Calculated properties

Task: estimate the r²SCAN result for monoclinic YScZn₄ (space group C2/m).
Answer: volume 18.0 Å³/atom

Task: estimate the HSE06 result for IrCuPt4 (space group I422) (on the lattice of IrCuAl4).
Answer: density of states within about 0.2 eV of the Fermi level 0.666 states/eV per atom

Task: estimate the LAK result for rhombohedral NiPtO₃ (space group R3̄).
Answer: calculated band gap 2.14 eV

Task: estimate the r2SCAN+SOC result for orthorhombic ordered Ga₀.₅Al₀.₅As₀.₇₅Sb₀.₂₅ (space group Cmm2).
Answer: calculated band gap 0.71 eV